First-principles data

r²SCAN predicts that RuAl3 [Pm-3n] has a DOS within ~0.2 eV of E$_{F}$ of 0.348 states/eV per atom.
GGA-PBEsol gives RuCo$_{2}$Ag [P3m1, No. 156] a DOS within ~0.2 eV of E$_{F}$ of 0.912 states/eV per atom, a mean carrier speed at the Fermi energy of 3.234 10⁵ m/s, a spin polarisation near the Fermi level of -5.22 %, a polycrystalline shear modulus in the Voigt-Reuss-Hill approximation of 81.41 GPa, an isotropic Young's modulus in the Voigt–Reuss–Hill (VRH) scheme of 216.1 GPa and an elastic stiffness coefficient c$_{11}$ of 367.9 GPa.